Computed values

When a surface Ru atom (bonded to 6 Al and 4 Ru, and to P of the adsorbate; 0.1 Å above the adsorbate-free surface's top heavy atom) beside intact adsorbed PH3 on bare RuAl(110) (coverage 1.00 per nm²) is calculated with r2SCAN+rVV10 (remark: at best metastable, as a reacted form is lower), the shortest bond length Ru-Al is 2.57 Å, the longest bond length Ru-Al is 2.66 Å, the shortest bond length Ru-Ru is 3.01 Å, the longest bond length Ru-Ru is 3.05 Å and the bond length Ru-P (to the adsorbate) is 2.28 Å.